GaPO2S2 [P1], point defect As_P, 1 in every 6 substituted | HSE06 hybrid DFT | substitution energy 2.41 eV
TaWS4 [Pmmn], point defect Nb_Ta, 1 in every 4 substituted | r2SCAN+D3(BJ)-ATM | substitution energy -0.02 eV
Zr2TiMo3N6 [P312], point defect S_N, 1 in every 18 substituted | r2SCAN meta-GGA (remark: doubtful: the cells may differ in a second way, such as a distortion that only some of them made, so their differences needn't come from the stated change) | substitution energy 1.18 eV
ilmenite nickel titanate [R-3], point defect Fe_Ti, 1 in every 8 substituted | r2SCAN meta-GGA (remark: not the ground state; doubtful) | substitution energy 6.25 eV
La2ZnGa3Al4 [P-4m2], Hg substituting for Ga (5-fold site), 1 in 12 | r2SCAN meta-GGA | substitution energy 0.04 eV
L10 NiFe, point defect Nb_Ni, 1 in every 16 substituted | DFT (PBEsol) | substitution energy 0.54 eV
V4InC2As [P-6m2], Ti substituting for V (site 2 of 2), 1 in 16 | DFT (PBEsol) | substitution energy -0.66 eV
Cu3Au-type Pt3In, point defect As_In, 1 in every 8 substituted | PET-MAD-S 1.6 (machine-learned potential) | substitution energy 1.57 eV
Y5Sb3 [P63/mcm], point defect Lu_Y (15-fold site), 1 in every 20 substituted | HSE06 hybrid DFT | substitution energy 0.35 eV
In5Ga2P7 [P1], point defect Pb_In (site 3 of 5), 1 in every 10 substituted | HSE06 hybrid DFT (remark: doubtful: it includes the strain energy of another functional's geometry) | substitution energy 1.91 eV
WSTe, point defect Bi_Te in a sheet, 1 in every 12 substituted | r2SCAN+rVV10 | substitution energy 1.60 eV
La2Cu4Ge3As [P4mm], point defect Zn_Ge (site 1 of 3), 1 in every 9 substituted | r2SCAN meta-GGA | substitution energy 0.71 eV
trinickel silicide (Ni3Si) [Pm-3m], point defect Mg_Si, 1 in every 8 substituted | DFT (PBEsol) | substitution energy 1.95 eV
Sr5BiAs2 [Fmmm], point defect Zn_As, 1 in every 8 substituted | DFT (PBEsol) | substitution energy 3.06 eV
L12-ordered CoPt3, point defect Pd_Co, 1 in every 8 substituted | MACE-MPA-0 (machine-learned potential) | substitution energy 0.01 eV
Ti2ZnN MAX phase, point defect Bi_Zn, 1 in every 8 substituted | HSE06 hybrid DFT | substitution energy -0.35 eV
Zr2NbRh [P4/mmm], point defect Pd_Rh, 1 in every 8 substituted | r2SCAN+rVV10 | substitution energy 0.23 eV
β-PbO2 [P42/mnm], Pt substituting for Pb, 1 in 8 | DFT (PBEsol) (remark: doubtful: the cell isn't fully relaxed) | substitution energy 1.04 eV
1T-zirconium ditelluride [P-3m1], point defect Mg_Zr, 1 in every 9 substituted | HSE06 hybrid DFT (remark: doubtful: it includes the strain energy of another functional's geometry) | substitution energy 2.27 eV
Be2Zn5S4Se3 [R3m], point defect Sb_Se (site 1 of 3), 1 in every 9 substituted | HSE06 hybrid DFT | substitution energy 3.22 eV
CaMgSn6 [P4/mmm], point defect Y_Ca, 1 in every 4 substituted | BEEF-vdW (remark: doubtful: it includes the strain energy of another functional's geometry) | substitution energy -0.18 eV
TiIrCoSi [F-43m], point defect In_Si, 1 in every 8 substituted | DFT (PBEsol) (remark: not the ground state) | substitution energy 1.25 eV
Sb2CrS6 [P-1], point defect Se_S (next to 1 Cr and 2 Sb), 1 in every 24 substituted | r2SCAN+rVV10 (remark: doubtful: it includes the strain energy of another functional's geometry) | substitution energy 0.24 eV
hexagonal yttrium disilicide, point defect Zn_Si, 1 in every 16 substituted | DFT (PBEsol) | substitution energy -0.62 eV
SrCuGa2Al [I-4m2], point defect Ge_Ga, 1 in every 10 substituted | HSE06 hybrid DFT | substitution energy -0.26 eV
PbFCl-type CaHCl [P4/nmm], O substituting for Cl, 1 in 16 | DFT (PBEsol) | substitution energy 1.97 eV
Mg6ZnIn2 [P-62m], point defect Al_Mg (12-fold site), 1 in every 18 substituted | SevenNet-0 (machine-learned potential) | substitution energy 0.19 eV
ZrNbNO3 [P21], In substituting for Zr, 1 in 4 | HSE06 hybrid DFT | substitution energy 7.45 eV
KRuO4 [I41/a], Cs substituting for K, 1 in 4 | DFT (PBEsol) | substitution energy 0.09 eV
barium disilicide (BaSi2) [P6/mmm], point defect Ni_Si, 1 in every 24 substituted | DFT-LDA (remark: doubtful: it includes the strain energy of another functional's geometry) | substitution energy -1.07 eV
Ti2Pd3In [P-3m1], point defect Au_Pd (next to 1 In, 6 Pd and 7 Ti), 1 in every 18 substituted | r2SCAN+rVV10 | substitution energy 0.34 eV
InSeO3F [P21/m], P substituting for O (2-fold site), 1 in 12 | HSE06 hybrid DFT | substitution energy 4.68 eV